Computed values

## Pt3Se4Te2 (space group Cm), sheet, 1 layer
r2SCAN+D3(BJ) results
remark: doubtful
ionisation energy: 5.1 eV